CCO* dissociation into CO* and C* on Ir(111) / r²SCAN+rVV10//rev-vdW-DF2 (remark: the same calculation in rev-vdW-DF2 missed its lab check) / activation barrier from the adsorbed reactant 0.39 eV